Computed values

Crystal & Symmetry & Case & Theory & Calculated band gap [eV] \\
\hline
Hf4Zr4C3N5 & Cm & +1.8% shear strain between [100] and [010] & vdW-DF-C09 & 0.00 \\